Simulation summary

compound  symmetry  method  remark  Sr2CrReO6–Ca2CrReO6 mixing energy (Fm-3m endmembers as reference) [meV/atom]
cubic SrCaCrReO6  F-43m  GGA-PBE  doubtful: the cell and its end members may not have kept one structure  2.386